DFT results

When the reaction C3H9Si* → CH3* + C2H6Si* at a full inhibitor layer of chlorotrimethylsilane (bound by SiMe3Cl → SiC3H9* + Cl*; 2.0 per nm²) on bare W(110) surface (1.48 nm² cell) is calculated with RPBE//r2SCAN+rVV10 (remark: r2SCAN+rVV10 missed its lab check on layers' densities and losses), the activation barrier is 0.71 eV. We ran transition-state theory on optB88-vdW//r2SCAN+rVV10 on tris(dimethylamino)silane adsorbed on a full inhibitor layer of butanethiol (bound by BuSH → C4H9S* + ½ H2; 6.1 per nm²), less one molecule per cell, on bare Cu(111) surface (1.48 nm² cell, gas at 10 Pa) (remark: not checked against measurements; with estimated vibrations) and found that its log₁₀ of the equilibrium fractional surface coverage of the undissociated molecule at 250 °C, reactions excluded is -8.2. When tetrakis(dimethylamido)hafnium adsorbed on a full inhibitor layer of (dimethylamino)dimethyl(octyl)silane (bound by SiMe2(nOct)(NMe2) + H* → SiC10H23* + C2H7N; 2.8 per nm²), less one molecule per cell, on amorphous SiO2 with 4.1 OH per nm² (1.45 nm² cell) is calculated with HSE06-D3(BJ)//r2SCAN+rVV10 (remark: not checked against measurements; a better pose may have been missed; one patch of a glass that a learned potential made; the reference layer relaxed to a lower form; the slab has a lower form), the E_ads of the molecule (negative = bound) is -0.85 eV. We ran transition-state theory on HSE06-D3(BJ)//r2SCAN+rVV10 on the reaction O-H* + Hf(NO3)4 → O-Hf(NO3)3* + HNO3 on (0001) surface of wurtzite CoO bearing 5.7 bridging OH groups per square nanometre, representing cobalt native oxide (1.40 nm² cell, gas at 10 Pa) (remark: r2SCAN+rVV10 missed its lab check on sticking probabilities; a lower path may exist; includes a rearrangement of the surface; the adsorbed molecule has a nearly broken bond; with estimated vibrations) and found that its log10 k_fwd (k_fwd in s⁻¹, adsorbed reactant) at 250 °C is -2.7. We ran rev-vdW-DF2//r2SCAN+rVV10 on the reaction [C5H7O2]* + HfCp2Me2 → Me* + [C5H7O2]Hf(C5H5)2Me* (HfCp2Me2 = bis(cyclopentadienyl)dimethylhafnium) at a full inhibitor layer of acetylacetone (enol) (bound by Hacac → C5H7O2* + ½ H2; 2.5 per nm²), less one molecule per cell, on bare Ru(0001) (1.57 nm² cell) (remark: not checked against measurements; from a constrained structure, not a true saddle) and found that its apparent activation energy relative to the separated reactants is -0.17 eV and its reaction barrier from the adsorbed state is 0.75 eV. When the reaction LaCp3 → La(C5H5)2* + C5H5* (LaCp3 = tris(cyclopentadienyl)lanthanum) at a full inhibitor layer of aniline (bound by aniline → C6H6N* + ½ H2; 4.5 per nm²), less one molecule per cell, on clean (100) surface of TiN (1.78 nm² cell, gas at 10 Pa) is calculated with transition-state theory on r2SCAN+rVV10 (remark: not checked against measurements; from a constrained structure, not a true saddle; its electronic state is in doubt; the final products' energy is unknown; the inhibitors move aside, over an unknown barrier; with estimated vibrations), the log10 of the net rate per site in s⁻¹ at 150 °C, ignoring competing reactions is -50.9, the log10 of the net rate per site in s⁻¹ at 250 °C, ignoring competing reactions is -41.4 and the log10 of the net rate per site in s⁻¹ at 350 °C, ignoring competing reactions is -34.9. We ran transition-state theory on r2SCAN+rVV10 on dimethylbis(methylcyclopentadienyl)hafnium adsorbed on a full inhibitor layer of acetylacetone (enol) (bound by Hacac + OH* → C5H7O2* + H2O; 3.3 per nm²), less one molecule per cell, on amorphous HfO2 with 6.7 OH per nm² (1.19 nm² cell) (remark: not checked against measurements; one patch of a glass that a learned potential made; with estimated vibrations) and found that its Arrhenius Ea for molecular desorption at 250 °C is 0.59 eV, its log10(ν_des / s⁻¹) for desorption of the intact molecule at 250 °C is 18.4, its decadic logarithm of the molecular desorption rate constant in s⁻¹ at 150 °C is 11.4 and its decadic logarithm of the molecular desorption rate constant in s⁻¹ at 250 °C is 12.7. We ran transition-state theory on rev-vdW-DF2//r2SCAN+rVV10 on Mo(C6H6)2 adsorbed on a full inhibitor layer of acetylacetone (enol) (bound by Hacac + NH2* → C5H7O2* + NH3; 3.4 per nm²), less one molecule per cell, on NH2/NH-terminated amorphous Si3N4 (4.3 NH2/nm², 4.3 NH/nm²) (1.16 nm² cell) (remark: not checked against measurements; a structure isn't fully relaxed; one patch of a glass that a learned potential made; the slab has a lower form; with estimated vibrations) and found that its Arrhenius Ea for molecular desorption at 250 °C is 0.50 eV, its decadic logarithm of the molecular desorption rate constant in s⁻¹ at 150 °C is 10.4, its decadic logarithm of the molecular desorption rate constant in s⁻¹ at 250 °C is 11.6 and its decadic logarithm of the molecular desorption rate constant in s⁻¹ at 350 °C is 12.4. We ran HSE06-D3(BJ)//r2SCAN+rVV10 on the reaction O-[C6H11]* + MoO2Cl2 → O-MoOCl2(O[C6H11])* at a full inhibitor layer of 3-hexyne (bound by hexyne + H* → C6H11*; 2.7 per nm²) on amorphous WO3 with 4.1 OH/nm² (model of the native oxide on W) (1.46 nm² cell) (remark: not checked against measurements; a surface atom is drawn up, over an unknown barrier; from a constrained structure, not a true saddle; its electronic state is in doubt; one patch of a glass that a learned potential made) and found that its apparent activation energy relative to the separated reactants is 1.66 eV and its reaction barrier from the adsorbed state is 2.31 eV. We ran r2SCAN+rVV10 on the reaction [C4H9S]* + HfCl4 → Cl* + [C4H9S]HfCl3* at a full inhibitor layer of butanethiol (bound by BuSH → C4H9S* + ½ H2; 5.0 per nm²), less one molecule per cell, on Mo(110) with a (2×1) overlayer of 0.5 ML O in threefold hollow sites (1.82 nm² cell) (remark: not checked against measurements; the reference layer relaxed to a lower form; the top may be a constrained point on the way into the layer) and found that its apparent activation energy relative to the separated reactants is -0.14 eV.